Computed values

## TiAg2SrS4 (I222), (010) surface plane, top layer 2 S, then SrAg2Ti
r2SCAN results
computed surface band gap: 0.37 eV

## RbN2H6Te (C2/c)
r2SCAN+rVV10 results
rigid-layer exfoliation energy: 25.2 meV/Å²
layer-to-layer distance in the crystal: 7.02 Å
shortest distance between atoms in adjacent layers: 2.44 Å

## fluorite-type Ga2Au, neutral v_Ga defect, Ga-rich limit
r2SCAN results
defect formation energy (no ionic relaxation): 1.03 eV

## ZnAs (Pbca), Se on As's site
r2SCAN with HSE06 band edges results
ZPL position for hole capture by a center of charge -1: 0.52 eV
relaxation energy E_rel (hole capture, initial charge -1): 0.39 eV
average phonon energy ⟨ħω⟩ for hole trapping at a defect of charge -1: 14 meV
Huang–Rhys factor (lower bound) for hole capture in the -1 charge state: 28.8
classical nonradiative hole-trapping barrier (defect charge -1 before capture): 0.01 eV

## Pb2SrAs2 (R-3m)
r2SCAN+rVV10 results
formation enthalpy: -0.68 eV per atom

## Sn2ZnNa6 (C2/m), (010) surface plane, top layer Sn2ZnNa6, then Sn2ZnNa6
r2SCAN results
E_vac − EF: 3.07 eV

## SnZnCu2SeS3 (P1), Mg_Cu defect, site 1a: 0.21 0.74 0.47
HSE06 results
donor level (+1/0) above Ev: 1.14 eV
donor level (+1/0) below Ec: 0.01 eV

## Sc6SiS5 (C2/m), (010) surface plane, top layer Sc2S2, then Sc2SiS
r2SCAN results
E_vac − EF: 2.87 eV

## Ba4RbSb3O (I4/mcm), (112) surface plane, top layer half a plane of Rb2O2, then Ba, from the bulk band edges
r2SCAN+rVV10 results
EA: 1.17 eV

## ZnMgSe2 (Pmn2_1), Al_Mg defect
r2SCAN+rVV10 with HSE06 band edges results
donor level (+1/0) above Ev: 2.94 eV
donor level (+1/0) below Ec: 0.04 eV

## Ag2HgGeS4 (Pc), (010) surface, ending in 2 S over AgHg, from the bulk band edges
HSE06 results
EA: 4.85 eV

## C8H12Br2O4 (P21/c), H vacancy, site 4e at 0.31 0.06 0.48
r2SCAN+rVV10 with HSE06 band edges results
number of unpaired electrons in the +1 charge state: 0.00
number of unpaired electrons in the 0 charge state: 1
number of unpaired electrons in the -1 charge state: 0.00

## Cr2Na2O7 (P-1), (101) surface plane, top layer O, then NaO2
r2SCAN results
displacement of surface oxygen atoms away from the middle of the slab: 0.03 Å

## hexagonal La2O3 (P-3m1), Si on La's site next to Zr on La's site
HSE06 results
remark: the host may rearrange around Si_La–Zr_La(-2)
pair binding energy ((Si_La-Zr_La)[−2] from Si_La[−1] + Zr_La[−1], > 0 is attractive): 0.75 eV

## jeremejevite Al6B5O15F3, (10-10) surface plane, top layer half a plane of F, then 2 O
r2SCAN results
surface energy: 1.22 J/m^2

## CuBaF4 (Cmc2_1)
r2SCAN results
formation energy relative to the convex hull: 0.0 meV per atom
cohesive energy: 4.61 eV per atom
theoretical density: 5.34 g/cm³